Calculations on monoclinic Hf2Co4Ga3(001) in C2/m (7.8 Å thick film) with r²SCAN (remark: doubtful) yield an average nearest-neighbour interatomic distance of 2.491 Å, a vertical distance between the film's topmost and bottommost nuclei of 6.447 Å and a closest atom–atom distance of 2.430 Å.